* In3AlP3As (Cm), neutral As vacancy (site 2 of 2), 32-atom cell, from the pure elements: PBEsol+D3(BJ) (remark: doubtful: it includes the strain energy of another functional's geometry) formation enthalpy 3.19 eV
* monoclinic Al5As3Se3 (Pm, no. 6), neutral As vacancy defect (VAs) (site 2 of 2), 33-atom supercell, elemental reference states: SevenNet-l3i5 (machine-learned potential) formation enthalpy 3.52 eV
* trigonal HfZrCN (P3m1, no. 156), neutral Hf vacancy defect (VHf) (next to 3 C and 3 N), 32-atom supercell, elemental reference states: optB88-vdW (remark: doubtful: it includes the strain energy of another functional's geometry) formation enthalpy 6.84 eV
* monoclinic magnesium pyrovanadate (C2/c, no. 15), neutral O vacancy defect (Va_O) (site 3 of 4), 44-atom supercell, elemental reference states: HSE06 (remark: doubtful: it includes the strain energy of another functional's geometry) formation enthalpy 5.13 eV
* orthorhombic Mg3ZrAu2 (Pmc2_1, no. 26), neutral Au antisite on the Mg site (AuMg) (next to 5 Au, 4 Mg and 4 Zr), 24-atom supercell, elemental reference states: PBEsol formation enthalpy -0.27 eV
* rhombohedral Mn2Cr3AlSe8 (R-3m, no. 166), neutral Al antisite on the Cr site (AlCr), 28-atom supercell, elemental reference states: r²SCAN formation enthalpy -0.28 eV
* triclinic HfTa2Pt2S10 (P-1, no. 2), neutral Pt self-interstitial (Pt_i), 30-atom supercell, elemental reference states: r2SCAN+D3(BJ) formation enthalpy 0.89 eV
* cubic Ca6ZrSe8 (Fm-3m, no. 225), neutral Ca vacancy defect (VCa), 30-atom supercell, elemental reference states: LDA (remark: doubtful: it includes the strain energy of another functional's geometry) formation enthalpy 6.60 eV
* orthorhombic K2CuPbN6O12 (Fmmm, no. 69), neutral Pb antisite on the K site (PbK), 44-atom supercell, elemental reference states: PBEsol formation enthalpy 2.52 eV
* tetragonal Ti2MnIr2NiAl2 (P-4m2, no. 115), neutral Ir vacancy defect (VIr) (site 1 of 2), 32-atom supercell, elemental reference states: PBEsol formation enthalpy 3.20 eV
* trigonal In7GaSe6S2 (P3m1, no. 156), neutral Ga antisite on the In site (GaIn) (site 7 of 7), 48-atom supercell, elemental reference states: r2SCAN+D3(BJ) formation enthalpy 0.00 eV
* tetragonal Zr4AuIn3 (P4/mmm, no. 123), neutral Au antisite on the In site (AuIn) (site 1 of 2), 32-atom supercell, elemental reference states: rev-vdW-DF2 (remark: doubtful: it includes the strain energy of another functional's geometry) formation enthalpy -0.40 eV